Within hybrid DFT (HSE06), nitrogen on the oxygen site (next to 1 Fe) in Sr4FeSbO8 (Cmmm) (sublattice concentration 1/16) (remark: not the ground state) is found to have a calculated widest gap in the density of states around EF of 2.706 eV, a calculated energy separation between the highest filled and lowest empty states of 2.706 eV, a total magnetic moment per cell of 9 μB and a maximum atom-resolved spin moment of 4.129 μB. Within PBEsol+D3, the Sr4PbSe5(100) surface (I4/m) (4.9 Å thin film) is found to have a calculated bandgap of 1.05 eV. the CsZnInP2(010) surface (C2/m) (4.2 Å thin film) was studied in DFT-PBEsol, where its E_vac − E_CBM equals 2.63 eV. Within DFT-PBEsol, MgCdZn3Te5 (Imm2) is found to have a cell volume per atom of 30.1 Å3/atom. LaLu2AlO6 (Pmn21) was studied in SevenNet-0 (machine-learned potential), where its formation energy equals -3.30 eV per atom. Within DFT (r2SCAN), the neutral sodium vacancy (site 2 of 2) in Na2AgTlF6 (R3) (simulation box of 30 atoms) is found to have a mean radial shift ⟨Δr⟩ of the defect's first neighbours (negative if inward) of 0.240 Å and a largest atomic shift in the host crystal of 0.382 Å. Within DFT (r2SCAN), the neutral hydrogen vacancy in Mg2FeH6 (Fm-3m) (simulation box of 36 atoms) is found to have a mean radial shift ⟨Δr⟩ of the defect's first neighbours (negative if inward) of -0.004 Å and a largest atomic shift in the host crystal of 0.107 Å. Within DFT (r2SCAN), the neutral palladium vacancy (next to 8 Pd, 2 W and 2 Zn) in WPd6Zn (P4/mmm) (simulation box of 32 atoms) is found to have a mean radial shift ⟨Δr⟩ of the defect's first neighbours (negative if inward) of -0.052 Å and a largest atomic shift in the host crystal of 0.122 Å.